Crystal	Symmetry	Method	Remark	Result
U2Ni2Bi	No. 127	DFT-r2SCAN	-	largest local moment 2.17 μ_B; net magnetization 0.00 T; abs((N_↑ − N_↓)/(N_↑ + N_↓)) at E_F 0.0 %; lowest energy among non-FM spin configurations, referenced to FM -13 meV per magnetic atom
ScUO4	No. 141	DFT-PBEsol	-	largest local moment 0.86 μ_B; net magnetization 0.17 T; abs((N_↑ − N_↓)/(N_↑ + N_↓)) at E_F 100 %; lowest energy among non-FM spin configurations, referenced to FM 32 meV per magnetic atom
CsKCoO3	No. 63	r2SCAN+U	-	largest local moment 2.17 μ_B; net magnetization 0.00 T; lowest energy among non-FM spin configurations, referenced to FM -29 meV per magnetic atom
MnFeO3	Cc	DFT-r2SCAN	the magnetic order is undecided	largest local moment 3.69 μ_B; net magnetization 0.00 T; lowest energy among non-FM spin configurations, referenced to FM -221 meV per magnetic atom
Ca2CrRuO6	No. 148	DFT-r2SCAN	-	largest local moment 2.15 μ_B; net magnetization 0.00 T; lowest energy among non-FM spin configurations, referenced to FM -235 meV per magnetic atom
KCr2O3	No. 166	DFT-r2SCAN	-	largest local moment 2.90 μ_B; net magnetization 0.00 T; abs((N_↑ − N_↓)/(N_↑ + N_↓)) at E_F 0.0 %
BaMn2(PO4)2	R-3	r2SCAN+U	-	largest local moment 4.22 μ_B; net magnetization 0.00 T; lowest energy among non-FM spin configurations, referenced to FM -77 meV per magnetic atom
Li2MnCr2F10	No. 102	r2SCAN+U	-	largest local moment 4.21 μ_B; net magnetization 0.00 T; lowest energy among non-FM spin configurations, referenced to FM -1 meV per magnetic atom
Rb3GdCl6	No. 14	r2SCAN+rVV10	the magnetic order is undecided	largest local moment 6.94 μ_B; net magnetization 0.24 T; lowest energy among non-FM spin configurations, referenced to FM 0.0 meV per magnetic atom
Cr3MnB2	F222	DFT-r2SCAN	-	largest local moment 2.30 μ_B; net magnetization 0.00 T; abs((N_↑ − N_↓)/(N_↑ + N_↓)) at E_F 0.0 %; lowest energy among non-FM spin configurations, referenced to FM -136 meV per magnetic atom
Li2FeF4	No. 5	r2SCAN+U	the magnetic order is undecided	largest local moment 3.45 μ_B; net magnetization 0.62 T
CsV2HSe2	No. 123	r2SCAN+rVV10	-	largest local moment 1.74 μ_B; net magnetization 0.00 T; lowest energy among non-FM spin configurations, referenced to FM -365 meV per magnetic atom